r2SCAN predicts that Au4Al3Sn in #25 has an optical dielectric constant (real part, 633 nm) of -15 and an Im(ε) at 633 nm of 22. r2SCAN predicts that WMoGe4 in P4/mmm has an optical dielectric constant (real part, 633 nm) of 34 and an Im(ε) at 633 nm of 32.